Ca5MgTe6 (C2/m), aluminum replacing magnesium (Al_Mg), growth conditions most conducive to defect formation / r2SCAN+rVV10 with HSE06 band edges / defect formation energy at the valence band maximum (q = +1): -0.21 eV / defect formation energy at the valence band maximum (q = 0): 1.08 eV / defect formation energy at the valence band maximum (q = -1): 2.75 eV